hexagonal LaI (lanthanum monoiodide) in #187; r2SCAN+rVV10; ρ: 6.57 g/cm^3; cohesive energy E_c: 4.09 eV atom⁻¹; D(E_F): 0.336 per eV per atom